Q: What does DFT-PBEsol give for the (10-10) surface of hexagonal TiVInC (space group P63mc, No. 186) (13.2 Å thick film)?
A: The electron work function is 3.78 eV.

Q: What does DFT-HSE06 give for the (001) surface of monoclinic CsAuSe3 (space group C2/c, No. 15) (14.1 Å thick film)?
A: The VBM depth below vacuum is 5.43 eV.

Task: estimate the r2SCAN+SOC result for Nb-site W in monoclinic NbAsTe (space group C2/m, No. 12) (substituted fraction x = 1/10).
Answer: DOS near EF (about ±0.4 eV) 0.590 states/eV per atom

Q: What does DFT-PBEsol give for a (100) film of Fe4Pt2Pd2Ni (about 11 Å thick (on the ordered crystal's own axes), with Co for the outermost Pd)?
A: The calculated band gap is 0.00 eV.

Task: estimate the DFT-PBEsol result for neutral antisite Sn on the Bi sublattice in rhombohedral Au2In2SnBi (space group R3m, No. 160) (vs. pure elements, 24 atoms/cell).
Answer: energy of formation -0.29 eV

Q: What does DFT-HSE06 give for Ru2RhAl3 (space group P-3m1) (remark: doubtful: it includes the strain energy of another functional's geometry)?
A: The enthalpy of formation is -1.06 eV atom⁻¹.

Task: estimate the DFT-PBEsol result for cubic Mn4AlZn3 (space group Im-3m, No. 229).
Answer: volume 12.6 A^3/atom

Task: estimate the DFT-HSE06 result for neutral antisite Si on the Mo sublattice in tetragonal MoNi2Si2 (space group P4/mbm, No. 127) (supercell size: 30 atoms).
Answer: DOS near EF (about ±0.4 eV) 0.182 states/eV per atom

Q: What does MACE-MPA-0 (machine-learned potential) give for a neutral vacant O site (site 1 of 4) in monoclinic LaNbO4 (space group P21, No. 4) (vs. pure elements, 24 atoms/cell)?
A: The energy of formation is 5.37 eV.

Task: estimate the rVV10 result for monoclinic Sn3Se3S (space group P21/m, No. 11).
Answer: calculated band gap 0.00 eV

Q: What does r2SCAN+SOC give for a neutral vacant Si site (site 6 of 8) in monoclinic Pt5Ni3Si8 (space group Pm, No. 6) (supercell size: 32 atoms)?
A: The DOS near EF (about ±0.4 eV) is 0.251 states/eV per atom.

Q: What does DD-r2SCANH give for H substituting for O in SrCa2TeO6 (space group R-3) (1 in 18)?
A: The calculated gap between the highest occupied and lowest unoccupied levels is 2.966 eV, the net spin magnetic moment per cell is 1 μB and the largest atomic spin magnetic moment is 0.142 μB.

Q: What does DFT-HSE06 give for CaZnIn4 (space group Cmcm)?
A: The calculated band gap is 0.00 eV.

Q: What does DFT-PBEsol give for tetragonal Rh2NiGa3 (space group P4/mmm, No. 123)?
A: The bulk modulus B0 is 195 GPa.

Task: estimate the DFT-PBEsol result for hexagonal TiZnGa (space group P-6m2, No. 187) (remark: without LO-TO splitting).
Answer: maximum zone-center phonon frequency (no LO-TO splitting) 266 cm-1

Q: What does AM05 give for Mo-site In (site 1 of 2) in beta′-MoO3 (space group P21/c, No. 14) (substituted fraction x = 1/8)?
A: The largest atomic spin magnetic moment is 0.562 μB.

Q: What does DFT-r2SCAN give for Sb-site Te in tetragonal In5AsSb4 (space group I-4, No. 82) (substituted fraction x = 1/12)?
A: The unit-cell parameter a is 10.26 Å, the c-axis lattice parameter is 6.508 Å, the mean dopant–neighbour distance over the 4 closest atoms is 2.954 Å and the change in average atomic volume is 0.995 %.

Task: estimate the HSE03 result for monoclinic Hf4ZrSe8Te2 (space group Cm, No. 8).
Answer: calculated Eg^dir 0.377 eV

Q: What does DFT (LDA) give for the (110) surface of ZrNb4Mn5 (space group P4/mmm) (6.5 Å film)?
A: The electron work function is 4.20 eV.

Q: What does DFT-PBEsol give for orthorhombic Mg4BiSbP2O12 (space group Amm2, No. 38)?
A: The volume is 12.2 A^3/atom.

Q: What does DFT-r2SCAN give for O-site N in a sheet of CdSn2O2Br2 (N doping level: 16.7%)?
A: The net spin magnetic moment per cell is 1 μB and the largest atomic spin magnetic moment is 0.304 μB.

Task: estimate the DFT-PBEsol result for Ge-site In in CuAl2-type FeGe2 (substituted fraction x = 1/16) (remark: doubtful).
Answer: net spin magnetic moment per cell 8.659 μB

Q: What does B3PW91 give for Si-site Al (site 2 of 2) in monoclinic Sn3Si3N8 (space group C2, No. 5) (substituted fraction x = 1/6)?
A: The calculated gap between the highest occupied and lowest unoccupied levels is 0.000 eV, the net spin magnetic moment per cell is 1 μB and the largest atomic spin magnetic moment is 0.141 μB.

Q: What does DFT-r2SCAN give for the (010) surface of orthorhombic NbVMo2B4 (space group Amm2, No. 38) (6.3 Å thick film)?
A: The calculated band gap is 0.00 eV.